DFT results

| Formula | Space group | Case | Theory | Surface energy σ [J m-2] |
|---|---|---|---|---|
| TiTa2Nb2Ni14Te | P-4m2 | (0 0 1) surface plane, no spin | DFT-r2SCAN | 0.06 |